{"formula": "HfTaMn2", "sg": "P4/mmm", "xc": "r2SCAN", "absolute value of the spin moment μS at the Ta site (SOC included) [μB]": 0.19, "absolute value of the spin moment μS at the Mn site (SOC included) [μB]": 0.55, "total spin moment (SOC included) [μB per formula unit]": 0.59}
{"formula": "rutile ZnF2", "sg": "P42/mnm", "case": "O on F's site", "xc": "r2SCAN with HSE06 band edges", "remark": "further charges may be stable", "emission bandwidth at 300 K for hole capture by a center of charge -1 [eV]": 0.68}
{"formula": "tetragonal Ti₃Ge", "sg": "I4̄", "case": "dilute Ga impurity", "xc": "r2SCAN", "remark": "it replaces Ge; with a chemical potential of -2.01 eV for the replaced atom", "dissolution energy from the elemental solute [eV]": -1.11}
{"formula": "orthorhombic Sr₂ZnO₃", "sg": "Pnma", "case": "point defect Sr_Zn, growth conditions giving the lowest defect formation energy", "xc": "r2SCAN with HSE06 band edges", "defect formation energy ΔHD,q (q = +1, EF = EV) [eV]": 1.29, "defect formation energy ΔHD,q (q = 0, EF = EV) [eV]": 1.88}
{"formula": "alpha-calcium borohydride(001)", "sg": "Fddd", "case": "top layer 2 H, then BH₂, from the bulk band edges", "xc": "HSE06", "IP [eV]": 8.3}
{"formula": "hexagonal YIr₃Ga₂(0001)", "sg": "P6/mmm", "case": "top layer 3 Ir, then YGa₂", "xc": "r2SCAN", "E_vac − EF [eV]": 5.3}
{"formula": "tetragonal La₆FeCoIn₂(110)", "sg": "I4mm", "case": "top layer La₄FeCo, then La₂In₂", "xc": "r2SCAN", "E_vac − EF [eV]": 3.0}
{"formula": "rhombohedral indium gallium zinc oxide", "sg": "R3m", "case": "point defect Zr_Ga", "xc": "r2SCAN with HSE06 band edges", "remark": "further charges may be stable", "donor ionization energy (+/0) [eV]": 0.03}